DFT results

crystal & case & theory & remark & result \\
\hline
pristine W(110) & reaction MoO2(acac)2 → MoO(acac)2* + O* (MoO2(acac)2 = bis(acetylacetonato)dioxomolybdenum) at a full inhibitor layer of aniline (bound by aniline → C6H6N* + ½ H2; 2.7 per nm²), cell footprint 1.48 nm² & r²SCAN+rVV10 & not checked against measurements & energy of the adsorbed products relative to the separated reactants -3.25 eV \\
aminated monoclinic HfO2(001), with 3.8 bridging NH2 and 3.8 bridging OH per nm² & reaction O-H* + HfCl4 → O-HfCl3* + HCl at a full inhibitor layer of aniline (bound by aniline + NH2* → C6H6N* + NH3; 3.8 per nm²), less one molecule per cell,, 1.06 nm² cell & HSE06-D3(BJ)//r²SCAN+rVV10 & not checked against measurements; the slab has a lower form & reaction energy from the separated reactants to the separated products -0.83 eV \\
a-MoO$_3$ surface (4.1 OH nm⁻²) representing the native oxide of molybdenum & reaction Ru(tmm)(CO)3 → Ru(tmm)(CO)2* + CO (Ru(tmm)(CO)3 = tricarbonyl(trimethylenemethane)ruthenium) at a full inhibitor layer of acetic acid (bound by AcOH + OH* → C2H3O2* + H2O; 4.1 per nm²), less one molecule per cell,, supercell area 1.46 nm², p$_{gas}$ = 10 Pa & transition-state theory on rev-vdW-DF2//r²SCAN+rVV10 & not checked against measurements; a structure isn't fully relaxed; from a constrained structure, not a true saddle; one patch of a glass that a learned potential made; the reference layer relaxed to a lower form; with estimated vibrations & common logarithm of the forward reaction rate coefficient (per second, from the adsorbed state) at 250 °C -2.6 \\
bare β-Mo2N(001) & reaction HfCl4 → HfCl3* + Cl*, supercell area 1.44 nm², p$_{gas}$ = 10 Pa & transition-state theory on r²SCAN+rVV10 & this method missed its lab check on sticking probabilities; r2SCAN+rVV10's magnetism here may be an artefact; the product is barely a minimum; the slab has a lower form & log10 of the backward rate constant (s⁻¹) at 250 °C 12.1 \\
bare TiN(100) & reaction Ru(tmm)(CO)3 → Ru(tmm)(CO)2* + CO* (Ru(tmm)(CO)3 = tricarbonyl(trimethylenemethane)ruthenium) at a full inhibitor layer of 1-octanethiol (bound by OctSH → C8H17S* + ½ H2; 5.6 per nm²), 1.78 nm² cell & rev-vdW-DF2//r²SCAN+rVV10 & not checked against measurements; from a constrained structure, not a true saddle & energy of the transition state with respect to the separated reactants 6.68 eV; reaction barrier from the adsorbed state 6.93 eV; transition-state energy difference between the inhibited and uninhibited surfaces (inhibited − uninhibited, each at its best site) 6.98 eV \\
bare Ru(0001) & reaction SiH(NMe2)3 → Si(NMe2)3* + H* (SiH(NMe2)3 = tris(dimethylamino)silane) at a full inhibitor layer of butanethiol (bound by BuSH → C4H9S* + ½ H2; 5.7 per nm²), less one molecule per cell,, 1.57 nm² cell & optB88-vdW//r²SCAN+rVV10 & not checked against measurements & energy of the adsorbed products relative to the separated reactants 1.50 eV \\
Si0.5Ge0.5(100), with OH on each dimer's Si and H on its Ge, on alternate sides of the row & reaction Ge-H* + MoCl5 → Ge-MoCl4* + HCl at a full inhibitor layer of (dimethylamino)trimethylsilane (bound by SiMe3(NMe2) + H* → SiC3H9* + C2H7N; 3.3 per nm²), 1.22 nm² cell, gas at 10 Pa & transition-state theory on HSE06-D3(BJ)//r²SCAN+rVV10 & not checked against measurements; an electron may have moved between the precursor and the surface; from a constrained structure, not a true saddle; its electronic state is in doubt; one random arrangement of the alloy; with estimated vibrations & common logarithm of the forward reaction rate coefficient (per second, from the adsorbed state) at 400 °C -14.8 \\
a-Si$_3$N$_4$ slab terminated by NH$_2$ (4.3 nm⁻²) and NH (4.3 nm⁻²) & reaction [C6H5O]* + Ru(EtCp)2 → EtCp* + [C6H5O]Ru(EtCp) (Ru(EtCp)2 = bis(ethylcyclopentadienyl)ruthenium) at a full inhibitor layer of phenol (bound by phenol → C6H5O* + H*; 1.7 per nm²), supercell area 1.16 nm², p$_{gas}$ = 10 Pa & transition-state theory on r²SCAN+rVV10 & not checked against measurements; from a constrained structure, not a true saddle; its edge-sharing tetrahedra may be unusually reactive; one patch of a glass that a learned potential made; the final products' energy is unknown; the slab has a lower form; with estimated vibrations & log₁₀ of the net reaction rate per surface site (s⁻¹) at 150 °C, side reactions ignored -56.3; log₁₀ of the net reaction rate per surface site (s⁻¹) at 250 °C, side reactions ignored -45.8; log₁₀ of the net reaction rate per surface site (s⁻¹) at 350 °C, side reactions ignored -38.7 \\
(NH$_2$ + H)/Si(100)-(2×1) (1 NH$_2$ and 1 H per dimer, all NH$_2$ on the same side of the row) & reaction N-H* + HfCl4 → N-HfCl3* + HCl at a full inhibitor layer of butanethiol (bound by BuSH + NH2* → C4H9S* + NH3; 3.4 per nm²), less one molecule per cell,, cell footprint 1.18 nm² & optB88-vdW//r²SCAN+rVV10 & not checked against measurements; from a constrained structure, not a true saddle & energy of the transition state with respect to the separated reactants 0.00 eV; reaction barrier from the adsorbed state 1.56 eV; transition-state energy difference between the inhibited and uninhibited surfaces (inhibited − uninhibited, each at its best site) 0.41 eV \\
amorphous SiO2 with 4.1 OH per nm² & GaCl3 adsorbed on a full inhibitor layer of (dimethylamino)trimethylsilane (bound by SiMe3(NMe2) + H* → SiC3H9* + C2H7N; 2.8 per nm²), less one molecule per cell,, 1.45 nm² cell & r²SCAN+rVV10 & not checked against measurements; one patch of a glass that a learned potential made; the slab has a lower form & molecular adsorption energy, E(surface + molecule) − E(surface) − E(molecule) -1.09 eV \\
pristine Cu(111) & tricarbonyl(trimethylenemethane)ruthenium adsorbed on a full inhibitor layer of 1-hexene (bound by BuCHCH2 → C6H11* + ½ H2; 2.7 per nm²), less one molecule per cell,, cell footprint 1.48 nm² & transition-state theory on rev-vdW-DF2//r²SCAN+rVV10 & not checked against measurements; the inhibitors move aside, over an unknown barrier; with estimated vibrations & base-10 logarithm of the rate constant for desorption of the intact molecule in s⁻¹ at 150 °C 12.6 \\
amorphous Al$_2$O$_3$ with 7.2 OH/nm² & MoCl5 adsorbed on a full inhibitor layer of (dimethylamino)dimethyl(3,3,3-trifluoropropyl)silane (bound by SiMe2(C2H4CF3)(NMe2) + H* → SiC5H10F3* + C2H7N; 1.8 per nm²), cell footprint 1.11 nm² & rev-vdW-DF2//r²SCAN+rVV10 & not checked against measurements; one patch of a glass that a learned potential made; the slab has a lower form & molecular adsorption energy, E(surface + molecule) − E(surface) − E(molecule) -0.54 eV \\
pristine Co(0001) & reaction Ru(tmm)(CO)3 → Ru(tmm)(CO)2* + CO* (Ru(tmm)(CO)3 = tricarbonyl(trimethylenemethane)ruthenium) at a full inhibitor layer of butylphosphonic acid (bound by BuPO3H2 → PC4H10O3* + ½ H2; 5.4 per nm²), less one molecule per cell,, supercell area 1.47 nm², p$_{gas}$ = 10 Pa & transition-state theory on optB88-vdW//r²SCAN+rVV10 & not checked against measurements; from a constrained structure, not a true saddle; the final products' energy is unknown; the inhibitors move aside, over an unknown barrier; the top may be a constrained point on the way into the layer; with estimated vibrations & log₁₀ of the net reaction rate per surface site (s⁻¹) at 150 °C, side reactions ignored -50.2; log₁₀ of the net reaction rate per surface site (s⁻¹) at 250 °C, side reactions ignored -40.8; log₁₀ of the net reaction rate per surface site (s⁻¹) at 350 °C, side reactions ignored -34.4 \\
Mo(110)-(2×1)-O (0.5 ML, threefold hollow sites) & HfCl4 adsorbed on a full inhibitor layer of (dimethylamino)trimethylsilane (bound by SiMe3(NMe2) → SiC3H9* + C2H6N*; 1.1 per nm²), cell footprint 1.82 nm² & optB88-vdW//r²SCAN+rVV10 & not checked against measurements & molecular adsorption energy, E(surface + molecule) − E(surface) − E(molecule) -1.28 eV \\
disordered RuO2 layer on Ru(0001), with 3.8 OH per nm² (a model of ruthenium's native oxide), carrying the product of O-H* + MoF6 → O-MoF5* + HF & H2 adsorbed, cell footprint 1.57 nm² & optB88-vdW//r²SCAN+rVV10 & not checked against measurements; its electronic state is in doubt; one patch of a glass that a learned potential made; the precursor's own reaction is doubtful & molecular adsorption energy, E(surface + molecule) − E(surface) − E(molecule) -0.15 eV \\
bare cubic TaN(100), distorted & reaction [C4H9O3P]H* + MoCl5 → [C4H9O3P]MoCl4* + HCl at a full inhibitor layer of butylphosphonic acid (bound by BuPO3H2 → PC4H10O3* + ½ H2; 5.2 per nm²), 1.54 nm² cell, gas at 10 Pa & transition-state theory on rev-vdW-DF2//r²SCAN+rVV10 & not checked against measurements; each molecule is taken to wait as the bound ion; the ideal slab's distortion is peculiar to this cell; with estimated vibrations & log10 of the backward rate constant (s⁻¹) at 400 °C 12.7; lg of the reactive collision probability at the surface at 400 °C -18.0 \\